Within r2SCAN with the gap of HSE06, with independent particles, HfNbO₃N (#4) is found to have an extinction coefficient κ of the film at a wavelength of 532 nm of 0.00 and a n (film, λ = 532 nm) of 2.57.
ZrTiNb₂O₆N₂ (#2) was studied in r2SCAN with the gap of HSE06, with independent particles, where its extinction coefficient κ of the film at a wavelength of 532 nm equals 0.00 and its n (film, λ = 532 nm) equals 2.75.
spinel HgAl₂S₄ was studied in r2SCAN with the gap of HSE06, with independent particles, where its extinction coefficient κ of the film at a wavelength of 532 nm equals 0.00 and its n (film, λ = 532 nm) equals 2.79.
LiBaAlTe3 (Cmcm) was studied in r2SCAN with the gap of HSE06, with independent particles, where its extinction coefficient κ of the film at a wavelength of 532 nm equals 0.10 and its n (film, λ = 532 nm) equals 2.83.
Within r2SCAN with the gap of HSE06, with independent particles, TlBiHfTiO₆ (#160) is found to have an extinction coefficient κ of the film at a wavelength of 532 nm of 0.00 and a n (film, λ = 532 nm) of 2.48.
Within r2SCAN with the gap of HSE06, with independent particles, Hf2TiO6 (P42/mnm) is found to have an extinction coefficient κ of the film at a wavelength of 532 nm of 0.00 and a n (film, λ = 532 nm) of 2.21.
Within r2SCAN with the gap of HSE06, with independent particles, β-GaN is found to have an extinction coefficient κ of the film at a wavelength of 532 nm of 0.00 and a n (film, λ = 532 nm) of 2.34.
Within r2SCAN with the gap of HSE06, with independent particles, LaThGe₂MoN₇ (#35) is found to have an extinction coefficient κ of the film at a wavelength of 532 nm of 0.00 and a n (film, λ = 532 nm) of 2.73.
Within r2SCAN with the gap of HSE06, with independent particles, baddeleyite-type NbON is found to have an extinction coefficient κ of the film at a wavelength of 532 nm of 0.00 and a n (film, λ = 532 nm) of 3.17.